DFT results

Crystal	Space group	Case	Method	Result
trigonal ordered WS0.5Se1.5	P3m1, trigonal	-1.5% uniaxial strain along [1-100]	PBE+D3(BJ)	lowest optical phonon at the zone centre (negative if imaginary) 27.64 cm⁻¹; mean electronic relative permittivity 12.80; long-wavelength refractive index (mean over directions) 3.577
monoclinic ordered Sn0.25Si0.75O2	C2/m, monoclinic	+1% biaxial strain in the (100) plane	GLLB-SC	electron effective mass 0.42 electron masses